Q: What does DD-PBE0 on HSE06 geometries give for the tungsten-lanthanum pair (W$_{\mathrm{Hf}}$–La$_{\mathrm{Hf}}$) in HZO (HfZrO$_{4}$) [Pc] (polar orthorhombic phase, Hf and Zr in alternate (001) planes, charge -1, spin 1, about C1 symmetry, nucleus: W with 7 O at 2.02 to 2.19 Å, part of the defect and with the most spin) (remark: transition-metal guests' couplings missed their lab check; much of the isotropic part may be the PAW potential's error; the PAW potential made test molecules' isotropic parts too large; the orbital term is left out, and may be large; the isotropic part lacks core polarization)?
A: The ¹⁸³W Fermi contact coupling a$_{iso}$ is -197 MHz.

Task: estimate the PBEsol on HSE06 geometries result for the tungsten-lithium pair (W$_{\mathrm{In}}$–Li$_{\mathrm{Zn}}$) in IGZO (InGaZnO$_{4}$) [P2/m] (Ga and Zn ordered in rows, charge +1, spin 1/2, on the In site with 6 O at a mean 2.19 Å, about C1 symmetry, nucleus: W with 6 O at 1.85 to 2.08 Å, part of the defect and with the most spin) (remark: transition-metal guests' couplings missed their lab check; sensitive to the k-mesh; much of the isotropic part may be the PAW potential's error; the PAW potential made test molecules' isotropic parts too large; the orbital term is left out, and may be large; the isotropic part lacks core polarization).
Answer: ¹⁸³W Fermi contact coupling a$_{iso}$ 3.92 MHz